crystal & space group & case & theory & enthalpy of solution of Sr substituting for Mo [eV] & heat of solution of strontium on the molybdenum sublattice at the solubility limit [eV] & ΔV per Sr-for-Mo substitution [Å³] \\
\hline
B19 MoIr & Pmma & dilute Sr solute & r²SCAN & 4.25 & 4.57 & 10.7 \\